Simulation summary

orthorhombic KNaNbOF5 (Pna21, no. 33); r²SCAN; enthalpy of formation -3.2 eV/atom
trigonal Sc15W8Ru24N12 (P-3, no. 147); r²SCAN; enthalpy of formation -0.9 eV/atom
hexagonal trisodium phosphide; r2SCANh; enthalpy of formation -0.5 eV/atom; vs measured: formation enthalpy -32 kcal/mol, or -0.347 eV/atom (Na3As type)
AcN (P63mc); r²SCAN; enthalpy of formation -1.3 eV/atom
LaMgTaO5 (P4/nmm); r²SCAN; enthalpy of formation -3.3 eV/atom
Zr5Ni4P4 (I4/m); r²SCAN; enthalpy of formation -1.1 eV/atom
rhombohedral NaInS2 (R-3m, no. 166); r²SCAN; enthalpy of formation -1.1 eV/atom
orthorhombic rubidium aluminate (Pbca, no. 61); r²SCAN; enthalpy of formation -2.8 eV/atom
rhombohedral BiSbAsTe3SI (R3m, no. 160); r2SCAN+rVV10; enthalpy of formation -0.2 eV/atom
Bi4Sn7Te13 (P-1); r2SCAN+rVV10; enthalpy of formation -0.3 eV/atom
rhombohedral YAg3Se3 (R-3, no. 148); HSEsol; enthalpy of formation -0.9 eV/atom
tetragonal La2ZnGaN2 (P4mm, no. 99); r²SCAN; enthalpy of formation -1.0 eV/atom
trigonal Fe3Co2Sn (P-3m1, no. 164); r²SCAN; enthalpy of formation 0.0 eV/atom
tetragonal Au3Sn4SiP6 (I-42m, no. 121); r2SCAN+rVV10; enthalpy of formation -0.1 eV/atom
orthorhombic GdTiO3; r²SCAN; enthalpy of formation -3.5 eV/atom
monoclinic Sc2TiO5 (Cm, no. 8); r²SCAN; enthalpy of formation -3.6 eV/atom
trigonal ordered BeSe0.5S0.5 (P3m1, no. 156); HSE06; enthalpy of formation -1.0 eV/atom
rhombohedral NF3·3HF (R-3, no. 148); r2SCAN+rVV10; enthalpy of formation -1.2 eV/atom
tetragonal Th5AlSi2 (I4/mcm, no. 140); r²SCAN; enthalpy of formation -0.5 eV/atom
rhombohedral ZnNi3O7 (R-3, no. 148); r2SCAN+U; enthalpy of formation -0.9 eV/atom
NaTl2BiF6 (C2/c); r²SCAN; enthalpy of formation -2.4 eV/atom
orthorhombic Cs4MgCd2BeAu4Te8 (C222, no. 21); r2SCANh; enthalpy of formation -0.8 eV/atom
monoclinic In6Se7 (P21/m, no. 11); r2SCAN+rVV10; enthalpy of formation -0.6 eV/atom
Y6Rh5Cu (Cmmm); r²SCAN; enthalpy of formation -0.8 eV/atom